First-principles data

| crystal | symmetry | case | functional | remark | result |
|---|---|---|---|---|---|
| silanol-terminated SiO2 (α-cristobalite, (101) face) with 4.9 single ≡Si–OH sites per nm² | - | Ga atom (in C2H6GaO3; bonded to O and C, and to 2 O of the surface) of the adsorbed product of the step O-GaMe2* + O3 → O-GaMe(OOOMe)* (earlier: GaMe3 binds at O-H and loses Me as CH4), surface coverage 0.61 nm⁻² | r2SCAN ΔSCF on r2SCAN+rVV10 geometries | its lab check passed, but had no case like this; its calibration, in a metal, may not carry over; the product may have lower forms | core-level Ga 2p3/2 binding energy (from the vacuum level of the adsorbate-free surface, calibrated to one measured line) 1123.49 eV |
| α-quartz germanium(IV) oxide | - | P–N defect pair (P_Ge–N_O), charge 0, atom: Ge with 1 N at 1.76 Å and 3 O at 1.77 to 1.78 Å, 1.8 Å from the defect | PBEsol ΔSCF on r2SCAN geometries | such values missed their lab check | core-level Ge 2p binding-energy shift (relative to the perfect crystal) -0.58 eV |
| Cl/Cu(111) at a coverage of 9.1 atoms/nm² | - | recoil ejection of Cl from the surface, PKA: outermost Cl with 3 Cl–Cu bonds to the surface, direction: outward normal, cell: 0.66 nm², temperature: 0 K | r2SCAN molecular dynamics | this method missed its lab check on differences between elements' cohesive energies; may be off, as the trajectory didn't conserve energy well; from the kinematics of one elastic head-on hit from behind, so not a sputtering threshold | minimum He ion energy to give the threshold recoil 7.90 eV; minimum Ne ion energy to give the threshold recoil 3.12 eV; minimum Ar ion energy to give the threshold recoil 2.89 eV; minimum Kr ion energy to give the threshold recoil 3.45 eV; minimum Xe ion energy to give the threshold recoil 4.30 eV; minimum electron energy to give the threshold recoil 44.6 keV |
| gaseous SiF2(NEtMe) | - | name: (ethylmethylamido)difluorosilicon | binary-encounter-Bethe (BEB) theory on G0W0 levels//ωB97X-D3(BJ) | not checked against measurements | total electron-impact ionization cross section at 70 eV 15.4 Å²; total electron-impact ionization cross section at 100 eV 15.5 Å²; total electron-impact ionization cross section at 200 eV 12.8 Å²; total electron-impact ionization cross section at 500 eV 7.75 Å²; total electron-impact ionization cross section at 1000 eV 4.76 Å² |
| hydroxylated α-Al2O3(0001), with 15.3 bridging OH per nm² | - | O atom (in AlHO; bonded to H and Al) of the adsorbed product of the step (O)2AlCl* + H2O → (O)2Al(OH)* + HCl (earlier: AlCl3 monomer binds at O-H and loses Cl as HCl, then the grafted group loses Cl as HCl to another O-H), coverage 0.73 per nm² | r2SCAN ΔSCF on r2SCAN+rVV10 geometries | not checked against measurements; the product may have lower forms | core-level O 1s binding-energy shift (relative to O bonded to 2 H in gaseous H2O) -4.42 eV; initial-state part of the O 1s shift (relative to O bonded to 2 H in gaseous H2O) -2.38 eV; final-state (screening) part of the O 1s shift (relative to O bonded to 2 H in gaseous H2O) -2.04 eV |
| niobium diboride | P6/mmm | H trapped at a vacancy of Nb, H adjacent to 1 B | r2SCAN | the real crystal is probably full of vacancies, unlike this ideal one; rough, from a coarse k-mesh | relaxation volume -3.2 Å³ |
| wurtzite aluminium nitride | P63mc | O–Mg defect pair (O_N–Mg_Al), charge +1, spin 1/2, about Cs symmetry, nucleus: N with 4 Al at 1.88 to 1.90 Å, 2.92 Å from the atom with the most spin | DD-PBE0 on HSE06 geometries | - | isotropic ¹⁴N hyperfine coupling a 2.07 MHz; axial ¹⁴N hyperfine coupling b (A∥ = a + 2b) 3.34 MHz; quadrupole coupling eQVzz/h of ¹⁴N 0.43 MHz; net spin on the atom (in its Voronoi cell) 0.059 electrons |
| amorphous In-Ga oxide (In:Ga = 1:1) | - | O atom (bonded to 1 In and 2 Ga; 3.74 Å from the defect) at interstitial H (charge +1; as a hydroxyl; nearest metals Ga at 2.4 Å, Ga at 2.5 Å, In at 2.6 Å, In at 2.6 Å and In at 2.7 Å) | LAK on r2SCAN geometries | such values missed their lab check; a learned potential made the glass | quadrupole coupling C_Q of ¹⁷O 5.19 MHz |